DFT results

Within r2SCAN, Al3Pd2 in P-3m1 (D513 structure, in shear on (10-11) along [-12-10], other stresses relaxed) (remark: not checked against measurements; the indices depend on the axes' setting, which may be turned 180° about c from the usual one; in r2SCAN an instability sets in before the peak) is found to have an engineering shear strain γ_m corresponding to the stress maximum of 25.7 %.

ZnCu in Pm-3m (in shear on (112) along [-1-11], other stresses relaxed) was studied in r2SCAN (remark: not checked against measurements; so low a stress is rough, and there may be a later peak), where its engineering shear strain γ_m corresponding to the stress maximum equals 5.7 %.

AlNi in Pm-3m (in shear on (112) along [11-1], other stresses relaxed) was studied in PBEsol (remark: not checked against measurements; in r2SCAN an instability sets in before the peak), where its engineering shear strain γ_m corresponding to the stress maximum equals 28 %.

Within r2SCAN, InSb in F-43m (in shear on (111) along [11-2], other stresses relaxed) (remark: not checked against measurements) is found to have an engineering shear strain γ_m corresponding to the stress maximum of 31.5 %.

Zr in P63/mmc (in shear on (0001) along [1-100], other stresses relaxed) was studied in r2SCAN (remark: not checked against measurements), where its engineering shear strain γ_m corresponding to the stress maximum equals 17.5 %.

TaN in P-6m2 (WC-type structure, in shear on (11-20) along [0001], other stresses relaxed) was studied in RPBE (remark: not checked against measurements; in r2SCAN an instability sets in before the peak), where its engineering shear strain γ_m corresponding to the stress maximum equals 23.2 %.

TaC in Fm-3m (in shear on (110) along [1-10], other stresses relaxed) was studied in PBEsol (remark: not checked against measurements; in r2SCAN an instability sets in before the peak), where its engineering shear strain γ_m corresponding to the stress maximum equals 21 %.

GaP in F-43m (in shear on (111) along [11-2], other stresses relaxed) was studied in PBEsol (remark: not checked against measurements; another distortion may set in much earlier), where its engineering shear strain γ_m corresponding to the stress maximum equals 31.5 %.

Co in P63/mmc (in shear on (11-20) along [0001], other stresses relaxed) was studied in PBEsol (remark: not checked against measurements; in PBEsol an instability sets in before the peak), where its engineering shear strain γ_m corresponding to the stress maximum equals 15.5 %.